DFT results

PBEsol on HSE06 geometries predicts that the F_i-Nb_Zr complex in baddeleyite (ZrO2) (charge +1, spin 1/2, about C1 symmetry, nucleus: Zr with 7 O at 2.07 to 2.29 Å and 1 F at 2.25 Å, 2.22 Å from the atom with the most spin) (remark: a lower, rearranged state exists; the isotropic part is numerically unsure by about 3 MHz; the isotropic part lacks core polarization) has an isotropic hyperfine parameter a for zirconium-91 of 2.55 MHz.